{"compound": "Al3 Cl4 O4 V1", "space_group": "Fmm2", "system": "using the Sc3VO4Cl4 cell parameters", "method": "rev-vdW-DF2+U", "largest on-site spin moment [μB]": 1.928}